1. clean (1-102) face of α-Al2O3, recoil ejection of O from the surface, PKA: O with 4 O–Al bonds to the surface, depth from topmost atom: 0.92 Å, E_PKA = 13.66 eV, direction: outward normal, cell: 1.22 nm², temperature: 0 K, one trajectory: r2SCAN molecular dynamics greatest force pulling the O back 4.80 eV/Å, rise of the O at the greatest force 1.61 Å, angle of its flight from the normal (as the O comes clear) 21 degrees, kinetic energy of its lateral motion (as the O comes clear) 0.05 eV, kinetic energy of the slab (as the O comes clear) 1.26 eV, largest displacement in the slab (as the O comes clear) 1.01 Å